We ran r2SCAN+U on a FeSn(PO4)2(001) slab (P21/m, No. 11) (terminated by O over P, from the bulk band edges) and found that its conduction band minimum below the vacuum level is 6.7 eV.
When a Zn3TeS2(33-1) slab (Cc, No. 9) (terminated by Zn over Zn2TeS2, from the bulk band edges) is calculated with DFT-HSE06, the conduction band minimum below the vacuum level is 3.5 eV.
When an Ag2ScGaSe4(110) slab (I-4, No. 82) (terminated by AgGaSe2 over Se, from the bulk band edges) is calculated with DFT-HSE06, the conduction band minimum below the vacuum level is 4.1 eV.
We ran DFT-r2SCAN on an YCrS3(100) slab (Pnma, No. 62) (terminated by 2 S over Y, from the bulk band edges) and found that its conduction band minimum below the vacuum level is 5.2 eV.
We ran r2SCAN+rVV10 on a BaAs2(010) slab (Pc, No. 7) (terminated by half a plane of Ba over As, from the bulk band edges) and found that its conduction band minimum below the vacuum level is 2.4 eV.
We ran r2SCAN+rVV10 on a Ca4BiNTe(101) slab (Cmcm, No. 63) (terminated by Ca4BiNTe over Ca4BiNTe, from the bulk band edges) and found that its conduction band minimum below the vacuum level is 2.7 eV.
When an ordered ZnTe0.5Se0.5(10-10) slab (P3m1, No. 156) (terminated by ZnSe over ZnTe, from the bulk band edges) is calculated with DFT-HSE06, the conduction band minimum below the vacuum level is 4.1 eV.
We ran DFT-HSE06 on a CdSb2(110) slab (Pna21, No. 33) (terminated by Cd over CdSb2, from the bulk band edges) and found that its conduction band minimum below the vacuum level is 3.3 eV.